First-principles data

compound & space group & case & theory & remark & result \\
\hline
otherwise H-covered Si(110) & - & band of the Si-H stretch of SiH bonded to Si (one mode per cell) at the reacting site after the step SiH2Cl* → SiH* + HCl(g) (at two bonded surface atoms (Si-SiH2Cl and Si-H)), 1.3 nm² cell & r2SCAN+rVV10 & the product may have lower forms & mean bond distance of the stretching bonds 1.523 Å; longitudinal Cartesian force constant between the bonded atoms 14.2 eV/Å² \\
H interstitial in amorphous In-Ga-Zn-O (In:Ga:Zn = 2:2:1) & - & q = -1, O–H group with O–In = 2.12, 2.25, 2.43 Å and H···O = 2.14 Å to the next O & DFT-r2SCAN & a learned potential made the glass; this method's wavenumbers just missed their lab check & O-H stretching mode frequency (harmonic) 3645 cm-1; O-H bond length 0.969 Å; Bader charge of H 0.59 e \\
TiN & Fm-3m & in compression along [110], other stresses relaxed & DFT-r2SCAN & past the first instability in r2SCAN & change in volume when compressed to 26% strain -11.3 %; change in volume when compressed to 26.5% strain -11.2 %; change in volume when compressed to 27% strain -10.7 %; change in volume when compressed to 28% strain -10.6 % \\
non-crystalline Si$_{3}$N$_{4}$ with 4.3 surface NH$_{2}$ and 4.3 surface NH per square nanometer & - & reaction [C2H3O2]* + Ru(dmbd)(CO)3 → [C2H3O2]Ru(dmbd)(CO)2* + CO (Ru(dmbd)(CO)3 = tricarbonyl(2,3-dimethylbutadiene)ruthenium) at a full inhibitor layer of acetic acid (bound by AcOH + NH2* → C2H3O2* + NH3; 4.3 per nm²), 1.16 nm² surface unit cell & ωB97M-V//r2SCAN+rVV10 & not checked against measurements; from a constrained structure, not a true saddle; its edge-sharing tetrahedra may be unusually reactive; one patch of a glass that a learned potential made; the slab has a lower form; the true top may be higher & apparent barrier (transition state vs. separated reactants) 1.07 eV; activation energy from the adsorbed state 1.87 eV \\
Si-H bond breaking in SiF$_{3}$-H (etchant: HF, solvent: water) & - & 3 additional explicit water molecules, 1 M etchant, associative mechanism & r2SCAN-D4/SMD//B3LYP-D4 & this method missed its lab check & ΔG‡(25 °C, largest rise from reactants or any earlier minimum) 34.2 kJ/mol; per-bond log10 TST rate (rate in s⁻¹) for 1 M etchant at T = 25 °C 6.8 \\
GaAs (F-43m) with Be replacing 1.56% of the Ga atoms (3.4×10²⁰ cm⁻³) & - & neutral dopants in a periodic supercell, undoped r2SCAN lattice parameters, without SOC & LAK on r2SCAN geometries & the same calculation in HSE06 missed its lab check & optical band gap widening 0.281 eV; free-hole optical mass m$_{opt}$ 0.414 mₑ; unscreened plasma frequency 1.07 eV \\
monoclinic ZrO2 & P21/c & Ir on Zr's site, charge -1, atom: Zr with 7 O at 2.05 to 2.31 Å, 3.7 Å from the defect & HSE06 ΔSCF on r2SCAN geometries & such values missed their lab check, which had only other elements & Zr 3d XPS chemical shift relative to the defect-free host -0.43 eV \\
clean Rh(111) & - & Al atom (bonded to 3 Cl, and to 3 Rh of the surface) of intact adsorbed AlCl3, coverage = 1.01/nm2 & PBEsol ΔSCF on r2SCAN+rVV10 geometries & not checked against measurements; at best metastable, as a reacted form is lower & Al 2p3/2 BE shift from Al with 3 bonded Cl neighbors in AlCl$_{3}$ vapor (WF of the adsorbate-free surface added) -3.68 eV \\
wurtzite GaN & - & (0001) film at -2% biaxial strain, uniform polarization reversal through the layered hexagonal structure & DFT-r2SCAN & not checked against measurements & polarization reversal barrier 683.9 meV per formula unit \\
a-InGaZnO (In:Ga:Zn = 1:1:2) & - & In atom (neighbours O at 2.10, 2.13, 2.14, 2.20 and 2.31 Å; nearest metal Ga at 3.01 Å; 2.21 Å from the defect) at an O vacancy (charge +2; the missing O was bonded to 1 In and 2 Ga; nearest metals In at 2.2 Å, Ga at 3.0 Å, Ga at 3.0 Å, Zn at 3.1 Å and Ga at 3.4 Å) & HSE06 on r2SCAN geometries & such values missed their lab check, which had only other elements; a learned potential made the glass & ¹¹⁵In quadrupolar coupling constant C_Q 255 MHz; electric field gradient asymmetry parameter 0.79 \\
WH + H⁺ + 2e⁻ channel in the electron ionization of gas-phase WH$_{2}$ & - & - & r2SCAN-D4//ωB97X-D3(BJ) & not checked against measurements & thermodynamic energy threshold E$_{thr}$ at 0 K 16.44 eV \\
InGaZnO4 (R3m) with Ge on 6.25% of the Ga sites (7.7×10²⁰ cm⁻³) & - & crystal with Ga and Zn in separate layers, periodic array of neutral dopants, at the undoped r2SCAN lattice, no spin-orbit coupling & DFT-r2SCAN & not checked against measurements & Fermi level position above the CBM (pristine host, same electron density, compensating jellium) 1.003 eV \\
gaseous AsCl2Br & - & name: bromodichloroarsine & ωB97X-D3(BJ) & - & ω$_{harm}$ (mode 1 of 6, numbered by increasing wavenumber) 130 cm-1; ω$_{harm}$ (mode 2 of 6, numbered by increasing wavenumber) 143 cm-1; ω$_{harm}$ (mode 3 of 6, numbered by increasing wavenumber) 184 cm-1; ω$_{harm}$ (mode 4 of 6, numbered by increasing wavenumber) 314 cm-1; ω$_{harm}$ (mode 5 of 6, numbered by increasing wavenumber) 415 cm-1; ω$_{harm}$ (mode 6 of 6, numbered by increasing wavenumber) 432 cm-1 \\
gaseous C6HF5 & - & name: pentafluorobenzene & PBE0-D3(BJ)//ωB97X-D3(BJ) & this method's mean absolute error is over its lab check's limit & EA_ad 0.25 eV \\
InGaZnO$_{4}$ in the amorphous phase & - & O atom (bonded to 1 Ga and 2 Zn; 3.46 Å from the defect) at an O vacancy holding one H (charge +1; as H on metal; the missing O was bonded to 1 In, 1 Ga and 1 Zn; nearest metals Zn at 1.9 Å, Ga at 2.0 Å, In at 2.2 Å, Ga at 2.6 Å and Ga at 2.9 Å) & DFT-r2SCAN & not checked against measurements; a learned potential made the glass; without the cell's charged background, about 0.2 eV higher per unit of positive charge; with the core hole its sign may differ & O 1s XPS binding energy shift (initial-state approximation) referenced to the mean of all O sites in the defect-free film -0.14 eV; O 1s BE shift (initial state only, same atom, defective minus pristine) 0.06 eV \\
SiH$_{3}$Cl adsorbed on the clean W(110) surface & - & molecular adsorbate, areal density 0.88 nm⁻² & vdW-DF2 & the same calculation in r2SCAN+rVV10 missed its lab check; at best metastable, as a reacted form is lower in r2SCAN+rVV10 & adsorption energy (negative if bound) -1.47 eV \\
theta-alumina & - & vacancy on the Al sublattice, charge -2, spin 1/2, on the Al site with 4 O at a mean 1.77 Å, about Cs symmetry, nucleus: O with 4 Al at 1.80 to 2.07 Å, 2.62 Å from the atom with the most spin, mean of 2 alike & r2SCAN on HSE06 geometries & in a test radical the isotropic part was over 25% off the all-electron value & isotropic hyperfine parameter a for ¹⁷O -8.55 MHz; oxygen-17 anisotropic hyperfine constant b, defined by A∥ = a + 2b -6.84 MHz \\
amorphous Si2N2O with 1.7 NH2, 3.4 OH and 3.4 NH per nm² & - & etch step (*NH)2(*O)Si(OH) + HCl(g) → (*NH)(*O)SiCl(OH) + *NH2 (HCl breaking the Si-N back bond), at the Si that starts bonded to O at 1.62, O at 1.66, N at 1.70 and N at 1.73 Å, whose 1.73 Å bond breaks, 1.18 nm² cell & rev-vdW-DF2//r2SCAN+rVV10 & not checked against measurements; a proton is already shared or passed in the adsorbed state; one patch of a glass that a learned potential made; one site of one small amorphous model; the surface is metastable, as it has a lower form & adsorption energy of the pre-reaction complex (negative if exothermic) -0.78 eV \\
asymmetric 52.2° grain boundary (3 -4 0)/(2 -11 10) (Σ75) in bcc Nb & - & - & r2SCAN + Landauer transport & this method missed its lab check; may depend on the cell's size & specific resistance (resistance × area) 0.662 fΩ m²; average electron reflection coefficient 55.3 %; area-normalized Landauer conductance 0.8361 ×10¹⁵ S/m² \\
4H-silicon carbide & P6$_{3}$mc, No. 186 & Fe-for-Si substitution, 4H polytype, charge 0, spin 2, on the hexagonal site of Si, about Cs symmetry, nucleus: Si with 4 C at 1.86 to 1.89 Å, 3.09 Å from the atom with the most spin, the lower in isotropic coupling's size of 2 such & PBEsol on HSE06 geometries & the isotropic part lacks core polarization & ²⁹Si isotropic hyperfine coupling constant -4.76 MHz; A$_{dip}$(²⁹Si) (A∥ = A$_{iso}$ + 2A_dip) -1.05 MHz \\
self-trapped holes (a peroxide at charge +2) in amorphous In-Ga-Zn oxide (In:Ga:Zn = 2:1:1) & - & on atoms within a few Å of an O site at the top of the valence band, originally bonded to Ga at 1.94 Å, Zn at 1.95 Å, In at 2.06 Å & DFT-r2SCAN & a learned potential made the glass; not checked against measurements, and a related check on crystals missed; a single hole may be bound too weakly; one site in one model & E$_{c}$ − ε(+1/+2) 0.98 eV; E$_{c}$ − ε(0/+1) 1.39 eV; ε(+1/+2) − E$_{v}$ 0.40 eV; ε(0/+1) − E$_{v}$ 0.00 eV \\
a-InGaZnO (In:Ga:Zn = 1:3:6) & - & O atom (bonded to 2 Ga and 2 Zn; 3.24 Å from the defect) at interstitial H (charge -1; as a hydroxyl; nearest metals Zn at 2.5 Å, Zn at 2.5 Å, Zn at 2.6 Å, Zn at 2.8 Å and Zn at 3.0 Å) & DFT-r2SCAN & not checked against measurements; a learned potential made the glass; it may ionize in a larger cell; metals trap two of the electrons, and in HSE06 such forms are almost never as stable as charge +1; without the cell's charged background, about 0.2 eV higher per unit of positive charge; with the core hole its sign may differ & O 1s XPS binding energy shift (initial-state approximation) referenced to the mean of all O sites in the defect-free film 0.43 eV; O 1s BE shift (initial state only, same atom, defective minus pristine) -0.03 eV \\
zirconium silicate & I4$_{1}$/amd, No. 141 & Bi-for-Zr substitution, best-case growth conditions for incorporation, μ_Bi = -1.9 eV and μ_Zr = -9.29 eV with the elemental standard states as zero & r2SCAN with HSE06 band edges & not checked against measurements & formation energy at the VBM for charge state +1 0.24 eV; formation energy at the VBM for charge state 0 2.02 eV; formation energy at the VBM for charge state -1 4.11 eV; defect formation energy at mid-gap 0.89 eV \\
amorphous In-Ga-Zn oxide (In:Ga:Zn = 3:1:2) & - & O atom (bonded to 1 In and 2 Zn; 2.31 Å from the defect) at interstitial H (charge -1; as a hydroxyl; nearest metals Zn at 2.4 Å, Zn at 2.4 Å, Zn at 2.6 Å, In at 2.6 Å and In at 2.7 Å) & DFT-r2SCAN & not checked against measurements; a learned potential made the glass; it may ionize in a larger cell; metals trap two of the electrons, and in HSE06 such forms are almost never as stable as charge +1; without the cell's charged background, about 0.2 eV higher per unit of positive charge; with the core hole its sign may differ & O 1s XPS binding energy shift (initial-state approximation) referenced to the mean of all O sites in the defect-free film -0.32 eV; O 1s BE shift (initial state only, same atom, defective minus pristine) -0.17 eV \\
extra Co atom in porous organosilicate glass (SiCOH) with two methyl groups to three Si & - & in charge state 0, mean value across supercells & r2SCAN+rVV10 on r2SCAN geometries & not checked against measurements; the glass is a bond-switching model; charge or spin leaves the guest in some cells; a saddle is unconfirmed; a lower path may be missing; an electronic state is unsure & ΔE‡ for 10 Å migration from the lowest-energy site 2.48 eV \\
amorphous oxide of In and Zn in the atomic ratio 1:3 & - & O atom (bonded to 4 Zn; 3.50 Å from the defect) at an O vacancy (charge 0; the missing O was bonded to 1 In and 3 Zn; nearest metals Zn at 1.6 Å, Zn at 1.8 Å, In at 1.9 Å, Zn at 3.1 Å and Zn at 3.2 Å) & DFT-r2SCAN & not checked against measurements; a learned potential made the glass; it may ionize in a larger cell; with the core hole its sign may differ & O 1s XPS binding energy shift (initial-state approximation) referenced to the mean of all O sites in the defect-free film -0.17 eV; O 1s BE shift (initial state only, same atom, defective minus pristine) -0.16 eV \\
the transition state of the gas-phase silylation BCl3 + SiHCl3 → BCl2SiCl3 + HCl & - & singlet path & ωB97X-D3(BJ) & - & absolute value of the imaginary frequency 933 cm-1; r_B–H (extra reactant–reactant bond) 1.43 Å; B-H Mayer bond order (extra bond between the reactants) 0.22; net Hirshfeld charge on the first reactant moiety -0.13 e \\
the reaction CH3CH(CH3)CH3* → CH3C(CH3)CH3* + H* on Ru(10-11) & - & - & harmonic transition-state theory on RPBE//rev-vdW-DF2 & - & base-10 logarithm of the per-site reverse rate constant in s⁻¹ at 300 °C and unit coverages 8.2; base-10 logarithm of the reactive sticking coefficient at 300 °C -13.2 \\
pristine hexagonal La$_{2}$O$_{3}$(0001) & - & N atom (in C2H6N; bonded to 2 C, and to 2 La of the surface) of the adsorbed product of the step Hf(NMe2)4 → Hf(NMe2)3* + NMe2*, coverage = 0.83/nm2 & r2SCAN on r2SCAN+rVV10 geometries & the product may have lower forms & N Bader charge (ground state) -1.27 e \\
amorphous oxide of Ga and Zn in the atomic ratio 5:1 & - & Ga atom (neighbours O at 1.84, 1.84, 1.86 and 1.88 Å; nearest metal Ga at 3.01 Å; 4.28 Å from the defect) at interstitial H (charge 0; as H on metal; nearest metals Zn at 1.8 Å, Zn at 2.3 Å, Ga at 2.5 Å, Ga at 2.9 Å and Ga at 3.1 Å) & HSE06 on r2SCAN geometries & a learned potential made the glass; this form is never the stable one in HSE06 & local s spin magnetization inside the PAW sphere 0.002 electrons; p-electron spin moment of the atom within its PAW sphere 0.003 electrons; local d spin magnetization in the PAW sphere 0.001 electrons \\
a-InGaZnO (In:Ga:Zn = 4:2:3) & - & In atom (bonded to 5 O; to 6 O without the defect; 2.55 Å from the defect) at an O vacancy holding one H (charge +1; as H on metal; the missing O was bonded to 1 In, 1 Ga and 1 Zn; nearest metals Ga at 1.9 Å, Zn at 2.3 Å, In at 2.6 Å, Zn at 3.0 Å and In at 3.5 Å) & DFT-r2SCAN & not checked against measurements; a learned potential made the glass; without the cell's charged background, about 0.2 eV higher per unit of positive charge; with the core hole its sign may differ & In 1s XPS binding energy shift (initial-state approximation) referenced to the mean of all In sites in the defect-free film 0.60 eV; In 1s BE shift (initial state only, same atom, defective minus pristine) 0.38 eV \\
gaseous BaMe⁺ & - & singlet, cation of: methylbarium & ωB97X-D3(BJ) & - & zero-point energy 0.900 eV; lowest harmonic vibrational wavenumber 449 cm-1; highest harmonic frequency 3041 cm-1 \\